Simulation summary

compound & system & functional & remark & result \\
\hline
clean TiN(100) & surface N atom (bonded to 5 Ti, and to Si of the adsorbate; level with the adsorbate-free surface's top heavy atom) beside intact adsorbed Si2H6, coverage = 0.86/nm2 & PBEsol ΔSCF on r2SCAN+rVV10 geometries & its lab check passed, but had no case like this & N 1s BE (vs. EF, one-point calibration to experiment) 397.65 eV; N 1s relative binding energy (substrate line set to zero) 0.22 eV \\
an isolated pair of neutral Mn and Sn atoms & lowest electronic state found, relative to the separate atoms & scalar-relativistic PBE0 & not checked against measurements & interaction energy at a separation of 0.7 Å 610.0 eV; interaction energy at a separation of 0.8 Å 374.2 eV; interaction energy at a separation of 0.9 Å 242.0 eV; interaction energy at a separation of 1 Å 159.3 eV; interaction energy at a separation of 1.1 Å 105.4 eV; interaction energy at a separation of 1.2 Å 69.66 eV \\
gas-phase reaction Ti(MeCp)(NH2)3 → Ti(MeCp)(NH2)2 + NH2 & - & PBE0-D3(BJ) & not checked against measurements & bond dissociation enthalpy (BDE) at 298 K 301.9 kJ mol⁻¹; ΔS of reaction at T = 298 K and p = 1 bar 165 J/(mol K) \\
gaseous Mn(OAc)2 & - & PBE0-D3(BJ) & - & r_min(Mn–O), centre to ligand 2.086 Å; longest Mn–O distance from central atom to ligand 2.090 Å; partial charge on the central Mn from IAO population analysis 1.39 e; QTAIM charge on the central Mn 1.50 e \\
OH-terminated α-cristobalite SiO2(101) bearing 4.9 single Si–OH groups per square nanometer & surface O atom (bonded to Si, and to Hf of the adsorbate; 0.3 Å below the adsorbate-free surface's top heavy atom) beside the adsorbed product of the step O-Hf(C5H5)(NMe2)2* + HCOOH → O-Hf(C5H5)(NMe2)(O2CH)* + HNMe2 (earlier: HfCp(NMe2)3 binds at O-H and loses NMe2 as HNMe2), coverage = 0.61/nm2 & r2SCAN ΔSCF on r2SCAN+rVV10 geometries & its lab check passed, but had no case like this; the product may have lower forms & O 1s XPS binding energy referred to the vacuum level of the surface before adsorption and calibrated to a single measured peak 536.39 eV; O 1s relative binding energy (substrate line set to zero) -1.58 eV; initial-state O 1s chemical shift referenced to the substrate signal -0.90 eV; final-state component of the O 1s CLS (referenced to the substrate line) -0.68 eV \\
argutite (germania) & Cu on the Ge site (Cu_{Ge}), lowest formation energy configuration for each q & hybrid DFT (HSE06) & the supercell may bias an open shell's anisotropy; not checked against measurements & dE_f/dε for biaxial strain in the (001) plane, tension positive, q = 0 -63 meV/%; dE_f/dε (uniaxial stress ∥ [100], tensile ε > 0, q = 0) -17 meV/% \\
Co adatom on free-standing 1L 1H-MoTe2 with one V_Mo point defect & - & RPBE on r2SCAN+rVV10 geometries & the same calculation in r2SCAN+rVV10 missed its lab check & binding strength at the deepest site, measured from the isolated atom (positive if bound) 6.23 eV; most favorable site energy, adatom on the perfect sheet as reference -4.60 eV \\
reaction of [Ge(H3SiO4)(OH)3] with H2O in water to give [Ge(H3SiO4)(OH)4]⁻ and H⁺ & ligand, in any protonation state: silicate & r2SCAN-D4/SMD//B3LYP-D4 with no outer waters and a literature proton hydration energy & the same calculation in ωB97M-V/SMD missed its lab check; the method's mean absolute error on like measurements is 4.0 log units & dissociation constant (pKa, 25 °C) 7.0 \\
reactant complex of the gas-phase ligand exchange IrCp(CO)2 + AlCl3 → IrCl(CO)2 + AlCpCl2 & calculated as a singlet & PW6B95-D3(BJ)//ωB97X-D3(BJ) & not checked against measurements & enthalpy minus the summed enthalpies of the isolated reactants, all at 298 K -126.7 kJ mol⁻¹ \\
gaseous AlCl2(OPh) & name: dichloro(phenoxo)aluminium & ωB97M-V without VV10//ωB97X-D3(BJ) & not checked against measurements & average static electronic dipole polarizability 18.3 Å³ \\
silicon dangling bond back-bonded to three silicon atoms near the interface of HfSiO4 with Si(001) & 0.6 Å into the Si from interface 1, the upper (001) face of Si against HfSiO4, total charge 0, reaction: Si• + HF → Si-F + H & RPBE & one path at one site in one model; the released atom ends up bonded, not free; not checked against measurements & energy of the initial state with respect to the neutral dangling bond plus free HF 0.05 eV; formation energy of the final state from the neutral dangling bond and gas-phase HF 0.89 eV; energy of the separated products relative to the separated reactants 0.76 eV \\
freestanding (101)-oriented tetragonal Hf0.5Zr0.5O2 (P42/nmc) thin film with a thickness of 6 cation layers & indexed on a 3.6 × 3.6 × 5.2 Å cell, Hf and Zr in alternate planes, bare, doped with 1 La for Hf and 1 interstitial H per 45 Å² cell, dopants in the middle layers & r2SCAN on r2SCAN+rVV10 geometries & not checked against measurements; the doped film is only metastable & solution energy relative to hexagonal La2O3, H2O and monoclinic HfO2 0.160 eV per La; magnitude of the doping-induced change in the vacuum-level step 0.35 eV \\
Br-transfer step from adsorbed Al(CH3)Br2 to the Mo(321) surface, Al(CH3)Br2* → Al(CH3)Br* + Br* & - & harmonic transition-state theory on optB88-vdW//rev-vdW-DF2 & the same calculation in rev-vdW-DF2 missed its lab check on barriers; no saddle, as the path falls straight to the products; a reactant or product has no intact minimum; further bonds break past the saddle & log10 of the backward rate constant in site⁻¹ s⁻¹ at 300 °C and unit coverages 8.5 \\
gaseous Mo(SiH3O)2Cl2 & - & r2SCAN-D4//ωB97X-D3(BJ) & the singlet is spin-contaminated, so the true gap may be twice this & E(singlet) − E(triplet) 41.3 kJ mol⁻¹ \\
gas-phase DEA pathway of RuH2(CO)4 with RuH2(CO)3⁻ as the ionic fragment and CO as the neutral fragment & - & r2SCAN-D4//ωB97X-D3(BJ) & not checked against measurements & thermodynamic threshold energy at 0 K -0.17 eV \\
fluorinated monoclinic HfO2(001), with 7.6 bridging F per nm² & recoil ejection of O from the surface, single trajectory, O bonded to 3 Hf atoms of the slab and 1.71 Å lower than the highest atom, given 12.16 eV of kinetic energy along the outward normal, 1.06 nm² supercell, T = 0 K & r2SCAN molecular dynamics & - & oxygen height increase Δh at 45.47 fs 3.55 Å; oxygen height increase Δh at 58.73 fs 4.07 Å; oxygen height increase Δh at 74.39 fs 4.58 Å \\